- HfTiGeSi3 [C2]: DFT-r2SCAN density of states within about 0.2 eV of the Fermi level 0.316 states/eV per atom, Drude plasma energy (mean over directions) 5.490 eV, resistivity times mean free path, ρλ (mean over directions) 12.60 10⁻¹⁶ Ω m²
- Ti4Ag3Hg [I4/mmm]: DFT (LDA) density of states within about 0.2 eV of the Fermi level 1.240 states/eV per atom
- ordered Ba0.5Sr0.5PtGa [P-3m1]: DFT-r2SCAN density of states within about 0.2 eV of the Fermi level 0.580 states/eV per atom, Drude plasma energy (mean over directions) 4.537 eV, Drude plasma energy (in the basal plane) 5.228 eV, Drude plasma energy (along c) 2.662 eV, resistivity times mean free path, ρλ (mean over directions) 16.37 10⁻¹⁶ Ω m², resistivity times mean free path, ρλ (in the basal plane) 13.08 10⁻¹⁶ Ω m²
- ordered LaSb0.2P0.8 [Immm]: AM05 density of states within about 0.2 eV of the Fermi level 0.137 states/eV per atom
- ZrTiCu4In2 [P4/mmm]: SCAN density of states within about 0.2 eV of the Fermi level 0.380 states/eV per atom
- Ag4ZnCuAl2 [Cmmm]: DFT-PBEsol density of states within about 0.2 eV of the Fermi level 0.230 states/eV per atom
- AgCo7 [P4/mmm]: DFT (LDA) density of states within about 0.2 eV of the Fermi level 1.244 states/eV per atom, spin polarisation near the Fermi level -72.66 %, largest spin moment on one atom 1.605 μB
- SrZn2 [P6/mmm]: DFT-r2SCAN density of states within about 0.2 eV of the Fermi level 0.689 states/eV per atom, mean Fermi velocity 6.161 10⁵ m/s, Drude plasma energy (mean over directions) 6.037 eV, Drude plasma energy (in the basal plane) 6.285 eV, Drude plasma energy (along c) 5.508 eV, resistivity times mean free path, ρλ (mean over directions) 10.41 10⁻¹⁶ Ω m²
- TaMoCo4 [F-43m]: PBEsol+SOC density of states within about 0.2 eV of the Fermi level 1.726 states/eV per atom
- TiPtAl2 [P4/mmm], same cell size and shape as TiNiAl2: DFT (LDA) density of states within about 0.2 eV of the Fermi level 0.329 states/eV per atom, mean Fermi velocity 4.039 10⁵ m/s
- Ta4CoSi [I422]: LAK density of states within about 0.2 eV of the Fermi level 0.819 states/eV per atom
- Ti6RhTe2 [P-62m]: mBEEF density of states within about 0.2 eV of the Fermi level 0.790 states/eV per atom
- SrIrGe2 [R-3m]: HISS+SOC density of states within about 0.2 eV of the Fermi level 0.457 states/eV per atom, mean Fermi velocity 4.816 10⁵ m/s
- Mn2FeSn [F-43m]: DFT-PBEsol (remark: doubtful) density of states within about 0.2 eV of the Fermi level 0.468 states/eV per atom, mean Fermi velocity 1.612 10⁵ m/s, spin polarisation near the Fermi level 85.99 %, shear modulus (Hill average) 82.90 GPa, Young's modulus (Hill average) 211.1 GPa, elastic constant C11 213.2 GPa
- TiNbGe [I4/mmm]: HSEsol density of states within about 0.2 eV of the Fermi level 0.442 states/eV per atom
- NiCuAl [Cmcm], (010) in-plane biaxial strain of +2.4%: DFT-HSE06 density of states within about 0.2 eV of the Fermi level 0.220 states/eV per atom, energy relative to the unstrained cell 11.46 meV/atom, mean in-plane stress, positive in tension 6.279 GPa